Compound & Space group & Case & Functional & N(E) within ~0.4 eV of E$_F$ [states/eV per atom] \\
\hline
cubic LaPt$_4$Ag & F$\bar{4}$3m & In dopant on an Ag site, 1 of 8 replaced & HSE & 0.386 \\